First-principles data

| crystal | case | theory | remark | result |
|---|---|---|---|---|
| R3m-phase InGaZnO4 doped on the Zn site at Nb/(Nb + Zn) = 25 at.% (3.1×10²¹ Nb atoms/cm³) | ordered uncharged dopants in a crystal with separate gallium and zinc layers, r2SCAN-optimized lattice of the undoped material, spin-orbit effects ignored | LAK on r2SCAN geometries | not checked against measurements; the valence band edge is ill-defined | mean energy of the lowest majority-spin Nb d level in the conduction band (above the valence band edge) 3.01 eV; bottom of the lowest majority-spin Nb d level in the conduction band (above the valence band edge) 2.85 eV; top of the lowest majority-spin Nb d level in the conduction band (above the valence band edge) 3.14 eV; occupation of the lowest conduction-band Nb d level in the majority spin channel 100 %; share on Nb of the lowest majority-spin Nb d level in the conduction band 78 % |
| silicon-rich a-SiN:H ([H] = 13 at.%, cell composition Si52N56H16) | reaction Si-N + HF → Si-F + H-N of one molecule with one Si-N bond, unreacted host alone, one representative scissile bond (1.75 Å), target Si centre bound to 4 N, leaving-group N bound to 3 Si at 118° and 127° to the scissile bond | r2SCAN+rVV10 | the glass is a bond-switching model | Bader charge on the attacked Si atom 3.08 e; Bader charge q(N) of the leaving atom -2.30 e |
| pristine Mo(110) | adsorbed product of the step N2H4 → NHNH2* + H* (N2H4 dissociates at a bond to H), adsorbate coverage of 0.89 per nm² | r2SCAN on r2SCAN+rVV10 geometries | the product may have lower forms | surface work function in the presence of the adsorbate 3.84 eV |
| second intermediate in the aqueous oxidation of the Ga-As bond of Ga(OH)2(H2O)-AsH2 (a cluster model of GaAs) by HO2⁻ | 3 further explicit waters, etchant at 1 mol/L, multistep oxidation; at this point: with the bond whole and a new group other than water on the metal after the oxidant has split | B3LYP-D4/C-PCM | - | Ga–As_LG distance (LG: leaving group) 2.526 Å |
| amorphous In-Ga-Zn-O (In:Ga:Zn = 3:1:2) | O atom (of a hydroxyl; neighbours Zn at 2.02 Å (which has 4 O), In at 2.13 Å (5 O), In at 2.38 Å (5 O); H at 0.970 Å; 0.97 Å from the defect) at interstitial H (charge +1; as a hydroxyl; nearest metals Zn at 2.5 Å, In at 2.5 Å, Zn at 2.7 Å, In at 2.8 Å and Ga at 3.5 Å), broadened by 1 eV, energy scale aligned to the experimental peak of ZnO | r2SCAN with half a core hole | such values missed their lab check; a learned potential made the glass; includes a lasting rearrangement of the glass | O K-edge absorption onset at a cross section of 0.25 Mb 533.82 eV; O K-edge XAS intensity-weighted average energy (IWAE, 528–548 eV) 540.16 eV; position of the 1st of 3 absorption peaks at the O K edge 536.3 eV; position of the 2nd of 3 oxygen K-edge absorption peaks 543.5 eV; E_peak (O K-edge absorption, peak 3 of 3) 547.0 eV |
| amorphous In-Ga-Zn-O (In:Ga:Zn = 10:1:1) | Ga atom (bonded to 4 O at 1.82 to 1.89 Å), non-defective cell, melt-quench realization 2 | r2SCAN with semicore states | such values missed their lab check; a learned potential made the glass | ⁷¹Ga quadrupole coupling constant (C_Q) 17.7 MHz |
| elementary reaction MoO2* → MoO* + O* on Si-terminated MoSi2(112) (tetragonal phase) at a preadsorbed Si coverage of 16.9 nm⁻² | slab area 1.24 × 10⁻¹⁴ cm² per cell | harmonic transition-state theory on optB88-vdW//rev-vdW-DF2 | the same calculation in rev-vdW-DF2 missed its lab check on clean surfaces' barriers; the surface itself rearranges; the layer rearranges into a lower form than its reference; the layer has a lower arrangement that the search missed; the barrier may be far too high, as the path may not begin at the reactant's lowest pose; counts from the reactant's rearranged layer; no saddle was found on the path | log10 of the forward rate coefficient in s⁻¹ at 200 °C -1.0; log10 of the forward rate coefficient in s⁻¹ at 300 °C 1.5; log10 of the forward rate coefficient in s⁻¹ at 400 °C 3.3; log10 of the reverse rate constant in s⁻¹ at 300 °C, per site at unit coverages 1.6 |
| a-InGaZnO4 obtained at a quenching rate of 270 K ps⁻¹ | O atom (bonded to 3 In and 1 Zn at 2.05 to 2.24 Å), non-defective cell, melt-quench realization 8 | r²SCAN | such values missed their lab check; a learned potential made the glass; the sign means little, as η is near 1 | ¹⁷O C_Q -2.42 MHz; quadrupole asymmetry parameter η 0.98 |